Computed values

1. HfO₂ (amorphous, 6.7 surface F per nm²), reaction Ru(tmm)(CO)3 → Ru(tmm)(CO)2* + CO (Ru(tmm)(CO)3 = tricarbonyl(trimethylenemethane)ruthenium) at a full inhibitor layer of aniline (bound by aniline → aniline*; 3.3 per nm²), 1.19 nm² supercell: optB88-vdW//r2SCAN+rVV10 (remark: not checked against measurements; one patch of a glass that a learned potential made; the slab has a lower form) E(adsorbed products) − E(separated reactants) 1.15 eV, ΔE_rxn (separated reactants → separated products) 1.36 eV